Computed values

Crystal  Symmetry  Theory  Remark  Result
Sr2MnCrO6  P4/mmm  r²SCAN  -  mean spins with what they induce (Mn) 2.88 μB; mean spins with what they induce (Cr) 1.89 μB
KNbMoO6  P3  r²SCAN with spin–orbit coupling  -  valence spin splitting 8 meV; conduction spin splitting 13 meV; conduction spin splitting coefficient α 0.12 eV Å
CsRb2Mo3F12  R-3m  r²SCAN+U shifted to the HSE06 gap  -  onset of direct absorption at 1 per μm 4.27 eV; computed onset above band gap 0.63 eV; onset of direct absorption at 10 per μm 7.45 eV; direct absorption at 589 nm 0.00 per μm; efficiency of an ideal solar cell 0.5 μm thick by direct absorption 0.0 %
α-quartz BeF2  P3121  r²SCAN  -  electron density of states mass 0.65 m_e; effective density of conduction states at 300 K 1.3e+19 per cm³; distance to the next conduction band 4.24 eV; hole mass 12 m_e; hole density of states mass 22 m_e; effective density of valence states at 300 K 2.6e+21 per cm³
K2UTiS6  Cm  r²SCAN  -  electrons per atom (filled shells, K 3p) 6.0; band centre from the valence band top (filled shells, K 3p) -13.29 eV; electrons per atom (filled shells, U 6d) 3.0; electrons per atom (filled shells, U 5f) 2.8; band centre from the valence band top (filled shells, U 5f) -1.82 eV; electrons per atom (filled shells, Ti 3d) 2.6
MnOF  Pm  r²SCAN+U  -  magnetisation 0.93 T; spin polarisation at Fermi level 100 %
BeCrCm3S7  P6_3  r²SCAN  -  band centre from the valence band top (filled shells, S 3p) -2.38 eV
LaCoGe  Pnma  r²SCAN  -  nearest neighbours (Co–Ge) 2.51 Å; nearest neighbours (La–Co) 2.94 Å
CaMnNiP2  I-4m2  HSE  -  computed band gap 0.00 eV
Mg2Ir3Si  R-3m  r²SCAN  -  energy of formation -0.53 eV/atom
Sr2AgZn4Si3  P-4m2  r²SCAN  -  shear modulus 39.2 GPa; Young's modulus 99.2 GPa; Poisson ratio 0.27; density 5.38 g/cm³; hydrostatic bulk modulus 70.4 GPa; universal anisotropy index 0.08
BaPdZn2  R3m  r²SCAN  metallic, and in good metals electrons carry most of the heat  electronic thermal conductivity by Wiedemann Franz at 300 K 24 W/(m K); bulk over shear modulus 3.08; longitudinal sound speed 3.39 km/s; transverse sound speed 1.61 km/s; mean sound speed 1.82 km/s; Debye temperature 187 K; minimum lattice thermal conductivity 0.44 W/(m K)